First-principles data

LaPt<sub>6</sub>Ge<sub>3</sub>Si [P-6m2], point defect Au<sub>Pt</sub> (11-fold site), sublattice concentration 1/18 / r²SCAN / density of states within about 0.4 eV of the Fermi energy 0.386 states/eV per atom
LaPtSn [P31m], point defect Sb<sub>Sn</sub>, sublattice concentration 1/9 / optB88-vdW / density of states within about 0.4 eV of the Fermi energy 0.460 states/eV per atom
LaScNi10 [Pmmm], neutral Ni vacancy (site 1 of 5), 24-atom cell / HSE (remark: doubtful: the cells may be in different spin or electronic states, so their differences needn't come from the stated change) / density of states within about 0.4 eV of the Fermi energy 0.353 states/eV per atom / spin polarisation of the electronic states near the Fermi level -22.46 % / total spin magnetic moment of the cell 10.12 μ_B / maximum local spin moment 0.808 μ_B
Fe<sub>4</sub>Rh<sub>4</sub>Ni<sub>5</sub> [P-1], point defect Ni<sub>Fe</sub>[0], periodic cell with 26 atoms / HSE / density of states within about 0.4 eV of the Fermi energy 0.337 states/eV per atom / spin polarisation of the electronic states near the Fermi level -35.19 % / total spin magnetic moment of the cell 39.92 μ_B / maximum local spin moment 3.527 μ_B
Mg2Y [I41/amd], Zr substituting for Y, 1 in 8 / vdW-DF2 / density of states within about 0.4 eV of the Fermi energy 1.006 states/eV per atom
Ca8PdAu5 [I-4], neutral Ca interstitial, 28-atom cell / GGA-PBEsol / density of states within about 0.4 eV of the Fermi energy 0.569 states/eV per atom
Zr<sub>4</sub>AlGe<sub>7</sub> [C2] / r2SCAN+SOC / density of states within about 0.4 eV of the Fermi energy 0.217 states/eV per atom
AuCu2Zn [P4/mmm], In substituting for Zn, 1 in 8 / r2SCAN-L / density of states within about 0.4 eV of the Fermi energy 0.302 states/eV per atom
Ni3O4 [Cmmm] / DFT-LDA (remark: not the ground state; doubtful) / density of states within about 0.4 eV of the Fermi energy 0.786 states/eV per atom
rock-salt TiC [Fm-3m], point defect Re<sub>Ti</sub>, dopant: Re, 12.5% / LDA (VWN) / density of states within about 0.4 eV of the Fermi energy 0.347 states/eV per atom
Nb<sub>3</sub>W<sub>3</sub>Mo [Cm], point defect V<sub>W</sub>[0] (site 1 of 3), periodic cell with 28 atoms / HISS / density of states within about 0.4 eV of the Fermi energy 0.569 states/eV per atom
La<sub>7</sub>Zr [Fm-3m], point defect Lu<sub>La</sub> (next to 12 La), sublattice concentration 1/28 / GGA-PBEsol / density of states within about 0.4 eV of the Fermi energy 1.506 states/eV per atom
tetragonal Nb<sub>4</sub>N<sub>3</sub>, point defect Re<sub>Nb</sub> (5-fold site), sublattice concentration 1/20 / GGA-PBEsol / density of states within about 0.4 eV of the Fermi energy 0.388 states/eV per atom
VMn<sub>2</sub>Al<sub>5</sub> [I4/mmm] / DFT-LDA / density of states within about 0.4 eV of the Fermi energy 0.571 states/eV per atom / spin polarisation of the electronic states near the Fermi level -27.07 % / maximum local spin moment 1.970 μ_B
Mg<sub>2</sub>Ni<sub>3</sub>In<sub>3</sub> [P6<sub>3</sub>/mcm] / r2SCAN+rVV10 / density of states within about 0.4 eV of the Fermi energy 0.357 states/eV per atom
Sr2AgGa3Ge4 [P-4m2], neutral Ga interstitial, 30-atom cell / GGA-PBEsol / density of states within about 0.4 eV of the Fermi energy 0.314 states/eV per atom